{"compound": "epsilon-FeSi-type nickel monosilicide", "system": "indium-on-nickel substitution (In(Ni)), 1 out of 16", "method": "DFT-r2SCAN", "substitution energy E_sub [eV]": 4.65}
{"compound": "A15 IrMo3", "system": "bismuth-on-molybdenum substitution (Bi(Mo)), 1 out of 24", "method": "r2SCAN+SOC", "remark": "doubtful: it includes the strain energy of another functional's geometry", "substitution energy E_sub [eV]": 2.93}
{"compound": "chalcopyrite CdSiAs2", "space_group": "I-42d", "system": "Be substituting for Cd, 1 in 8", "method": "PET-MAD-S 1.6 (machine-learned potential)", "substitution energy E_sub [eV]": 0.26}
{"compound": "trigonal TiZr5N6", "space_group": "P-3m1", "system": "tin-on-titanium substitution (Sn(Ti)), 1 out of 4", "method": "DFT-r2SCAN", "substitution energy E_sub [eV]": 6.47}
{"compound": "trigonal In2AuNi2", "space_group": "P3m1", "system": "platinum-on-gold substitution (Pt(Au)) (6-fold site), 1 out of 6", "method": "PET-OMat-S (machine-learned potential)", "substitution energy E_sub [eV]": -0.05}
{"compound": "tetragonal In5Ag", "space_group": "P4/mmm", "system": "cadmium-on-indium substitution (Cd(In)) (site 3 of 3), 1 out of 20", "method": "vdW-DF2", "remark": "doubtful: it includes the strain energy of another functional's geometry", "substitution energy E_sub [eV]": 0.01}
{"compound": "rhombohedral bismuth iron oxide", "space_group": "R3c", "system": "hafnium-on-bismuth substitution (Hf(Bi)), 1 out of 6", "method": "DFT-HSE06", "remark": "doubtful: it includes the strain energy of another functional's geometry", "substitution energy E_sub [eV]": -5.85}
{"compound": "orthorhombic ordered Hf0.5Ti3.5CN", "space_group": "Pmm2", "system": "phosphorus-on-carbon substitution (P(C)) (site 2 of 2), 1 out of 8", "method": "PET-OMat-S (machine-learned potential)", "substitution energy E_sub [eV]": 0.44}